{"formula": "4H-carborundum", "sg": "P6₃mc, no. 186", "case": "nearest-neighbor C_Si–Vac_Si pair, first defect on the hexagonal (h) and second on the cubic (k) Si site, net magnetic moment 3 μB when the charge is -1 and 2 μB when it is -2", "xc": "HISS + one-dimensional multiphonon theory with HSE06 coupling", "remark": "the spin is unsure; from an extrapolated curve; such values missed their lab check badly, and real capture can be far faster", "direct multiphonon capture cross-section at 300 K (electron capture at charge -1) [cm²]": 3.4e-19}
{"formula": "GaAs (gallium monoarsenide)", "case": "nearest-neighbor C_As–Vac_As pair, net magnetization 1 μB (q = +1), 0 μB (q = 0)", "xc": "DD-r²SCAN + one-dimensional multiphonon theory with HSE06 coupling", "remark": "one charge is never the lowest (negative U); one vibration describes it poorly; from an extrapolated curve; such values missed their lab check badly, and real capture can be far faster", "direct multiphonon capture cross-section at 300 K (hole capture at charge 0) [cm²]": 1.1e-17}
{"formula": "bixbyite diindium trioxide", "case": "Re_In center, at the In site with 6 O neighbors (average distance 2.18 Å), spin moment 2 μB in the +2 charge state and 3 μB in the +1 charge state, with the +2 charge state in a metastable structure", "xc": "r²SCAN + one-dimensional multiphonon theory with HSE06 coupling", "remark": "from an extrapolated curve; other routes probably dominate; such values missed their lab check badly, and real capture can be far faster", "direct multiphonon capture cross-section at 300 K (electron capture at charge +2) [cm²]": 2.2e-17}
{"formula": "GaN (gallium mononitride)", "case": "nearest-neighbor Fe_Ga–Vac_N pair, net magnetization 5 μB (q = +1), 4 μB (q = 0)", "xc": "r²SCAN + one-dimensional multiphonon theory with HSE06 coupling", "remark": "the carrier changes its orbital on the way; other routes probably dominate; such values missed their lab check badly, and real capture can be far faster", "direct multiphonon capture cross-section at 300 K (hole capture at charge 0) [cm²]": 4e-19}
{"formula": "α-Al2O3", "sg": "R-3c", "case": "Y on Al's site next to a vacancy of O, net spin 0 μB at charge 0 and 1 μB at charge -1", "xc": "HSE06 + one-dimensional multiphonon theory", "remark": "such values missed their lab check badly, and real capture can be far faster", "direct multiphonon capture cross-section at 300 K (electron capture at charge 0) [cm²]": 1.8e-16, "direct multiphonon capture cross-section at 150 K (electron capture at charge 0) [cm²]": 2.8e-16, "direct multiphonon capture cross-section at 450 K (electron capture at charge 0) [cm²]": 1.3e-16, "direct multiphonon capture coefficient at 300 K (electron capture at charge 0) [cm³/s]": 3.4e-09, "activation energy of the capture cross-section near 300 K (electron capture at charge 0) [eV]": -0.02}
{"formula": "low quartz (silicon(IV) oxide)", "case": "nearest-neighbor Al_Si–Vac_O pair, spin-polarized, total moment 0 μB at charge state +1 and 1 μB at charge state 0, not the lowest-energy structure but a metastable one at charge state 0", "xc": "HSE06 + one-dimensional multiphonon theory", "remark": "one charge is never the lowest (negative U); one vibration describes it poorly; from an extrapolated curve; near or past the s-wave limit, so it only shows fast capture; such values missed their lab check badly, and real capture can be far faster", "direct multiphonon capture cross-section at 300 K (electron capture at charge +1) [cm²]": 7.9e-12, "direct multiphonon capture cross-section at 150 K (electron capture at charge +1) [cm²]": 1.6e-11, "direct multiphonon capture cross-section at 450 K (electron capture at charge +1) [cm²]": 5.1e-12, "direct multiphonon capture coefficient at 300 K (electron capture at charge +1) [cm³/s]": 0.00013, "activation energy of the capture cross-section near 300 K (electron capture at charge +1) [eV]": -0.03}
{"formula": "InP (indium monophosphide)", "case": "Ni_In center, net magnetization 3 μB (q = 0), 2 μB (q = -1)", "xc": "r²SCAN + one-dimensional multiphonon theory with HSE06 coupling", "remark": "other routes probably dominate; such values missed their lab check badly, and real capture can be far faster", "direct multiphonon capture cross-section at 300 K (hole capture at charge -1) [cm²]": 3.6e-16}
{"formula": "anatase TiO2", "sg": "I41/amd", "case": "Cu on Ti's site, net spin 2 μB at charge -1 and 1 μB at charge -2", "xc": "HISS + one-dimensional multiphonon theory with HSE06 coupling", "remark": "a lower electronic state was found; the host also self-traps holes; other routes probably dominate; such values missed their lab check badly, and real capture can be far faster", "direct multiphonon capture cross-section at 300 K (hole capture at charge -2) [cm²]": 1.6e-19}
{"formula": "monoclinic hafnium(IV) oxide", "sg": "P2₁/c, no. 14", "case": "Niᵢ center, net magnetization 0 μB (q = 0), 1 μB (q = -1)", "xc": "HSE06 + one-dimensional multiphonon theory", "remark": "one charge is never the lowest (negative U); such values missed their lab check badly, and real capture can be far faster", "direct multiphonon capture cross-section at 300 K (electron capture at charge 0) [cm²]": 8.2e-16, "direct multiphonon capture cross-section at 150 K (electron capture at charge 0) [cm²]": 2.7e-16, "direct multiphonon capture cross-section at 450 K (electron capture at charge 0) [cm²]": 1.6e-15, "direct multiphonon capture coefficient at 300 K (electron capture at charge 0) [cm³/s]": 7.7e-09, "activation energy of the capture cross-section near 300 K (electron capture at charge 0) [eV]": 0.04}
{"formula": "β-Si3N4", "sg": "P63/m", "case": "C on Si's site next to C on Si's site, net spin 0 μB at charge 0 and 1 μB at charge -1, in a metastable form at charge -1", "xc": "r²SCAN + one-dimensional multiphonon theory with HSE06 coupling", "remark": "one charge is never the lowest (negative U); the pair isn't bound at some charges; other routes probably dominate; such values missed their lab check badly, and real capture can be far faster", "direct multiphonon capture cross-section at 300 K (hole capture at charge -1) [cm²]": 2.5e-20}
{"formula": "CuAu-I ordered InGaAs2", "sg": "P-4m2", "case": "Pd on Ga's site, net spin 0 μB at charge +1 and 1 μB at charge 0", "xc": "r²SCAN + one-dimensional multiphonon theory with HSE06 coupling", "remark": "such values missed their lab check badly, and real capture can be far faster", "direct multiphonon capture cross-section at 300 K (hole capture at charge 0) [cm²]": 2e-14}
{"formula": "rhombohedral lanthanum aluminium oxide", "case": "Sb_Al center, net magnetization 0 μB (q = +2), 1 μB (q = +1)", "xc": "DD-r²SCAN + one-dimensional multiphonon theory with HSE06 coupling", "remark": "one charge is never the lowest (negative U); from an extrapolated curve; other routes probably dominate; such values missed their lab check badly, and real capture can be far faster", "direct multiphonon capture cross-section at 300 K (electron capture at charge +2) [cm²]": 5.8e-20}